[rev-vdW-DF2//r2SCAN+rVV10] clean copper (111) surface, reaction Ru(EtCp)2 → C14H17Ru* + H* (by C-H scission; Ru(EtCp)2 = bis(ethylcyclopentadienyl)ruthenium) at a full inhibitor layer of benzenethiol (bound by PhSH → C6H5S* + ½ H2; 5.4 per nm²), less one molecule per cell,, cell footprint 1.48 nm² (remark: not checked against measurements; the inhibitors move aside, over an unknown barrier): E(adsorbed products) − E(separated reactants) = 2.26 eV
[rev-vdW-DF2//r2SCAN+rVV10] a-Si3N4 with an areal density of 4.3 per nm² for NH2 and 4.3 per nm² for NH, reaction N-H* + Ta(NtBu)(NMe2)3 → N-Ta(NHtBu)(NMe2)3* (Ta(NtBu)(NMe2)3 = (tert-butylimido)tris(dimethylamido)tantalum), cell footprint 1.16 nm² (remark: not checked against measurements; its edge-sharing tetrahedra may be unusually reactive; one patch of a glass that a learned potential made; the slab has a lower form): E(adsorbed products) − E(separated reactants) = -1.17 eV
[optB88-vdW//r2SCAN+rVV10] clean molybdenum (110) surface, reaction MoO2Cl2 → MoO2Cl* + Cl* at a full inhibitor layer of 3-hexyne (bound by hexyne → C6H9* + ½ H2; 3.3 per nm²), less one molecule per cell,, cell footprint 1.54 nm² (remark: not checked against measurements; other bonds change too): E(adsorbed products) − E(separated reactants) = -4.07 eV
[r2SCAN+rVV10//rev-vdW-DF2] Al(Me-amd)I* → AlI* + Me-amd* on the Al/Sc-terminated Al3Sc(111) surface, Me-amd: N,N'-dimethylacetamidinate (remark: this method puts whole depositions too far uphill): ΔE_rxn (species adsorbed separately) = 0.11 eV
[r2SCAN+rVV10] a-SiO2 (4.1 OH/nm²), reaction O-[C5H15N2Si]* + Hf(NMe2)4 → O-Hf(NMe2)3* + [C5H15N2Si]NMe2 (Hf(NMe2)4 = tetrakis(dimethylamido)hafnium) at a full inhibitor layer of tris(dimethylamino)(methyl)silane (bound by SiMe(NMe2)3 + H* → SiC5H15N2* + C2H7N; 1.4 per nm²), cell footprint 1.45 nm² (remark: not checked against measurements; one patch of a glass that a learned potential made; the separated products may be too high; the slab has a lower form): net reaction energy with reactants and products at infinite separation = -0.13 eV
[rev-vdW-DF2//r2SCAN+rVV10] otherwise H-covered Si(001)-2×1, reaction Ga(C2H5)2* → GaH(C2H5)* + C2H4(g) (β-hydride elimination; the group's β H atom goes to the Ga atom that bore the alkyl) at the two atoms of one dimer (Si-Ga(C2H5)2 and Si-H), 2.36 nm² cell (remark: not checked against measurements): ΔE_rxn (to separated products) = 1.35 eV
[r2SCAN+rVV10] clean ruthenium (0001) surface, reaction [C4H7O]* + Ru(dmbd)(CO)3 → [C4H7O]Ru(dmbd)(CO)2* + CO (Ru(dmbd)(CO)3 = tricarbonyl(2,3-dimethylbutadiene)ruthenium) at a full inhibitor layer of butanal (bound by butanal → C4H7O* + ½ H2; 3.8 per nm²), less one molecule per cell,, cell footprint 1.57 nm² (remark: not checked against measurements): net reaction energy with reactants and products at infinite separation = -0.97 eV
[optB88-vdW//rev-vdW-DF2] CH2C* → CHC* + H* on the Si-terminated Mo5Si3(110) surface (remark: not checked against measurements): ΔE_rxn (species adsorbed separately) = 0.32 eV